Pt6HfGe4 in P-6m2
functional: PET-OMat-S (machine-learned potential)
remark: without LO-TO splitting
top zone-centre optical mode: 274 cm⁻¹

Li6WO6 in R-3, in the Li6UO6 lattice
functional: DFT (PBEsol)
remark: without LO-TO splitting
top zone-centre optical mode: 734 cm⁻¹

Ba2NbO4 in I4/mmm
functional: SevenNet-0 (machine-learned potential)
remark: without LO-TO splitting
top zone-centre optical mode: 482 cm⁻¹

SrNiPb3 in I4mm
functional: PET-OMat-S (machine-learned potential)
remark: without LO-TO splitting
top zone-centre optical mode: 174 cm⁻¹

HfScZn4 in P63mc
functional: DFT (PBEsol)
remark: without LO-TO splitting
top zone-centre optical mode: 269 cm⁻¹

C7H4Br2Se in P21/m
functional: rVV10
remark: without LO-TO splitting
top zone-centre optical mode: 3117 cm⁻¹

Mn2NiPd in P4/nmm
functional: r2SCAN meta-GGA
remark: not the ground state; doubtful: it relaxed to a cell whose proportions differ from the given one's by over 8%; without LO-TO splitting
top zone-centre optical mode: 252 cm⁻¹

BaIn2O4 in R-3m
functional: rev-vdW-DF2
remark: without LO-TO splitting
top zone-centre optical mode: 665 cm⁻¹

B2 MnNi
functional: PET-OMat-S (machine-learned potential)
remark: without LO-TO splitting
top zone-centre optical mode: 243 cm⁻¹

NbCoNi in Cmcm
functional: DFT (PBEsol)
remark: without LO-TO splitting
top zone-centre optical mode: 323 cm⁻¹

SrCrS2 in P4/nmm
functional: PET-OMat-S (machine-learned potential)
remark: without LO-TO splitting
top zone-centre optical mode: 346 cm⁻¹

Ti3Rh6In2Sn in Immm
functional: MACE-MPA-0 (machine-learned potential)
remark: without LO-TO splitting
top zone-centre optical mode: 224 cm⁻¹